{"compound": "rhombohedral CsRb2BiF6 (cesium rubidium bismuth fluoride)", "space_group": "R3", "system": "+1% biaxial strain in the (0001) plane, other dimensions held", "method": "DFT (r2SCAN)", "static k value": 6.7}